| Formula | Symmetry | Case | Method | Remark | Result |
|---|---|---|---|---|---|
| gas-phase reaction Al(EtCp) → Al(CH3) + cyclo[C(CH2)CHCHCHCH] | - | - | ωB97M(2)//PBE0-D3(BJ) | the same calculation in ωB97M-V missed its lab check on main-group barriers | enthalpy barrier at 298 K for one step 277.3 kJ mol⁻¹ |
| HfO2/In-terminated InAs(001) | - | mean line of the regular As atoms inside the InAs in a stack | PBEsol ΔSCF on HSE06 geometries | one small model of the interface | As 3d binding energy relative to gas-phase AsH3 (solid referenced to the InAs valence band maximum, gas to the vacuum level) -8.17 eV |
| GaN | P63mc | wurtzite structure, in tension along [10-11], other stresses relaxed | r2SCAN | - | true stress at 1% tensile strain 2.58 GPa; true stress at 2.5% tensile strain 6.53 GPa; true stress at 5% tensile strain 13.1 GPa; true stress at 7.5% tensile strain 19.3 GPa; true stress at 10% tensile strain 25.1 GPa; true stress at 12.5% tensile strain 30.2 GPa |
| isolated neutral He–Mg atom pair | - | for the lowest-energy unrestricted determinant found | scalar-relativistic r2SCAN | - | N_α − N_β at R = 2 Å 0.00; N_α − N_β at R = 2.2 Å 0.00; N_α − N_β at R = 2.4 Å 0.00; N_α − N_β at R = 2.6 Å 0.00; N_α − N_β at R = 2.8 Å 0.00; N_α − N_β at R = 3 Å 0.00 |
| gas-phase reaction Se(NiPr2)2 → Se(NiPr2) + NiPr2 | - | - | r2SCAN-D4//PBE0-D3(BJ) | not checked against measurements | bond dissociation enthalpy at 298 K 127.4 kJ mol⁻¹ |
| bare RuAl(110) | - | C atom (in C6H15O3Si; bonded to 3 H and C; one of 3 alike) of reacted Si(OEt)4 (split into C6H15O3Si (on Al and Ru) and C2H5O (on Al and Ru)), coverage 1.00 per nm² | r2SCAN on r2SCAN+rVV10 geometries | other products may be lower | net Bader charge of the carbon atom in the ground state 0.02 e; Bader charge on C in the core-hole state, including the charge of the hole -1.10 e; screening electrons gained by the adsorbate with the core hole (Bader count, which overstates charge transfer) 0.50; initial-state C 1s CLS range over like atoms (max − min) 0.36 eV |
| Ru(0001), with a quarter layer of O in hcp hollows (2×2) | - | surface Ru atom (bonded to 9 Ru, and to O of the adsorbate; 1.2 Å below the adsorbate-free surface's top heavy atom; one of 3 alike) beside reacted MeSO3H (split into CH3O3S (on Ru) and H (on O)), coverage 0.99 per nm² | r2SCAN ΔSCF on r2SCAN+rVV10 geometries | its lab check passed, but had no case like this; other products may be lower | BE(Ru 3d5/2) relative to the Fermi edge with single-line experimental calibration 279.91 eV; Ru 3d5/2 binding energy shift relative to the substrate peak -0.08 eV; Ru 3d5/2 BE shift from the substrate line (initial-state part only) -0.07 eV; final-state (screening) contribution to the Ru 3d5/2 binding energy shift from the substrate line -0.01 eV |
| clean GaAs(001) β2(2×4) | - | reaction 2 As (top layer) → As2(g) + a dimer vacancy (desorption of a group V dimer) at the two atoms of one dimer (bare As and bare As), top-layer dimer, 2.55 nm² cell | rev-vdW-DF2//r2SCAN+rVV10 | not checked against measurements; for the first to leave a perfect terrace | reaction energy to the separated products 3.03 eV |